Formula & Symmetry & Case & Functional & Calculated band gap [eV] \\
\hline
CoAu5 & - & (101) film, ~11 Å thick ({331} of the parent cubic lattice), outermost Au replaced by Zn & DFT (r2SCAN) & 0.00 \\
orthorhombic Rb2PtAs2 (100) surface & Cmcm, orthorhombic & slab thickness = 9.9 Å & DFT (r2SCAN) & 0.00 \\
triclinic AgSnSiAs3 & P1, triclinic & - & hybrid DFT (HSE06) & 0.20 \\
rhombohedral La3P2 & R-3m, rhombohedral & - & DFT (PBEsol) & 0.00 \\